Simulation summary

## amorphous gallium-zinc oxide (5:1 Ga:Zn), Ga atom (with a share of the trapped electrons; neighbours O at 1.80, 1.90 and 1.96 Å; nearest metal Ga at 2.35 Å; 1.77 Å from the defect) at an O vacancy holding one H (charge -1; as H on metal; the missing O was bonded to 3 Ga; nearest metals Ga at 1.8 Å, Ga at 1.8 Å, Ga at 1.9 Å, Zn at 3.6 Å and Ga at 3.6 Å)
r2SCAN ΔSCF results
remark: not checked against measurements; a learned potential made the glass; metals trap two of the electrons; without the cell's charged background, about 0.2 eV higher per unit of positive charge
Ga 2p core-level binding energy shift relative to the Ga average in the defect-free film: -0.94 eV

## amorphous indium-gallium oxide (1:5 In:Ga), Ga atom (with a share of the trapped electrons; neighbours O at 1.96, 1.97, 2.00 and 2.05 Å; nearest metal Ga at 2.50 Å; 1.79 Å from the defect) at an O vacancy (charge 0; the missing O was bonded to 3 Ga; nearest metals Ga at 1.4 Å, Ga at 1.8 Å, Ga at 2.2 Å, Ga at 3.4 Å and Ga at 3.4 Å)
HSE06 ΔSCF on r2SCAN geometries results
remark: not checked against measurements; a learned potential made the glass
Ga 2p core-level binding energy shift relative to the Ga average in the defect-free film: -0.43 eV